* silver indium sulfide(11$\bar{2}$0) surface [#166], AgInS$_{2}$-terminated, with AgInS$_{2}$ beneath: DFT (r2SCAN) average surface stress (f$_{xx}$ + f$_{yy}$)/2 (positive in tension) -0.7 N/m
* Cu$_{3}$PSe$_{2}$S$_{2}$(1 1 0) surface [#31], Cu-terminated, with Se beneath: DFT (r2SCAN) average surface stress (f$_{xx}$ + f$_{yy}$)/2 (positive in tension) -0.5 N/m